{"formula": "Rb2Se5", "sg": "C2/m", "case": "(010) surface, 21.2 Å film", "xc": "HSE06", "surface energy γ [J/m²]": 0.2}
{"formula": "Ba2Pt", "sg": "R-3m", "case": "(11-20) slab, 13.5 Å film", "xc": "PBEsol", "work function Φ [eV]": 2.4}
{"formula": "Cd4ZnTe5", "sg": "I-4", "xc": "r²SCAN+D4", "remark": "doubtful: it includes the strain energy of another functional's geometry", "E_form [eV per atom]": -0.5}
{"formula": "SnGe2", "sg": "Imma", "case": "(001) slab, 6.0 Å film, hydrogen-capped", "xc": "r2SCAN", "electron affinity [eV]": 3.6}
{"formula": "HfV2WN2", "sg": "P4mm", "xc": "r2SCAN", "a-axis length [Å]": 3.083, "unit-cell parameter c [Å]": 7.385}
{"formula": "LaPd2Sn2", "sg": "C2/m", "xc": "PET-OMat-S (machine-learned potential)", "E_form [eV per atom]": -0.8}
{"formula": "Sr2Au3CuGa4", "sg": "C222", "case": "Ge_Ga center (site 1 of 3), 1 in 12", "xc": "PBEsol", "substitutional energy [eV]": 0.2}
{"formula": "YZnFeO6", "sg": "P312", "xc": "r2SCAN", "remark": "doubtful", "net magnetic moment μ [Bohr magnetons per atom]": 0.3}
{"formula": "Rb2Cd2OSe2", "sg": "C2/m", "case": "(010) slab, 10.6 Å film", "xc": "HISS", "calculated min. direct gap [eV]": 2.822}
{"formula": "CrAs2", "sg": "C2/m", "xc": "HSE06", "calculated energy gap [eV]": 0.0}
{"formula": "CsPdCl3", "sg": "Ibam", "case": "(010) slab, 13.6 Å film", "xc": "PBEsol", "E_vac − E_VBM [eV]": 5.5}
{"formula": "Hf3AuN", "sg": "Pm-3m", "case": "Au_Hf^{0} center, 40-atom cell", "xc": "PBEsol", "density of states N(E) averaged over approximately EF ± 0.4 eV [states/eV per atom]": 0.555}
{"formula": "La9In3C2", "sg": "P-3m1", "case": "V_In^{0} center (site 2 of 2), 28-atom cell", "xc": "r2SCAN", "average outward relaxation of the first-neighbor shell around the defect [Å]": 0.037, "maximum change in position of a host atom [Å]": 0.876}
{"formula": "Y6Co2Zn", "sg": "Immm", "case": "Mn_Co center (9-fold site), 1 in 8", "xc": "HSE06", "remark": "doubtful: the cell isn't fully relaxed", "density of states N(E) averaged over approximately EF ± 0.4 eV [states/eV per atom]": 0.756, "spin polarization near the Fermi level [%]": -4.05, "total magnetic moment per cell [μB]": 6.623, "largest local magnetic moment (spin contribution) [μB]": 4.104}
{"formula": "LaNiCuGa", "sg": "R3m", "case": "(11-20) surface, 4.2 Å film", "xc": "r2SCAN", "density of states N(E) averaged over approximately EF ± 0.2 eV [states/eV per atom]": 0.971}
{"formula": "NaMoTl2F6", "sg": "Fm-3m", "case": "Sn substituting for Tl, 1 in 8", "xc": "PBEsol", "remark": "doubtful: the moment doesn't fit the electron count, so bands are partly filled on this k-mesh", "total magnetic moment per cell [μB]": 12.03, "largest local magnetic moment (spin contribution) [μB]": 1.879}
{"formula": "Ta2WO6", "sg": "P4_2/mnm", "case": "(001) slab, 8.5 Å film", "xc": "r2SCAN", "density of states N(E) averaged over approximately EF ± 0.2 eV [states/eV per atom]": 0.603}
{"formula": "Li2ScMnSe4", "sg": "P2/m", "case": "S_Se center (next to 3 Li, 2 Mn and 1 Sc), 1 in 16", "xc": "PBEsol", "substitutional energy [eV]": -0.3}
{"formula": "ZrCo6Ge6", "sg": "Immm", "case": "As_Ge center (site 3 of 3), 1 in 12", "xc": "PBEsol", "density of states N(E) averaged over approximately EF ± 0.4 eV [states/eV per atom]": 0.710}
{"formula": "ScCoC2", "sg": "P4/nmm", "case": "(100) slab, 11.6 Å film", "xc": "r2SCAN", "surface energy γ [J/m²]": 2.4}
{"formula": "Sr2PtI", "case": "(010) film, about 9 Å thick (on the ordered crystal's own axes), with Cl for the outermost I", "xc": "r2SCAN", "work function Φ [eV]": 2.3}
{"formula": "Mg6Cd9Bi2Se13", "sg": "P1", "case": "close pair", "xc": "BEEF-vdW", "remark": "doubtful: it includes the strain energy of another functional's geometry", "pair interaction energy (negative = attractive) [eV]": -0.831}
{"formula": "ZrIn2Ga", "sg": "I4/mmm", "case": "(100) slab, 6.1 Å film", "xc": "PBEsol", "surface energy γ [J/m²]": 1.4}
{"formula": "Co17Sb", "sg": "C2/m", "case": "middle pair", "xc": "PET-OMat-S (machine-learned potential)", "pair interaction energy (negative = attractive) [eV]": -0.120}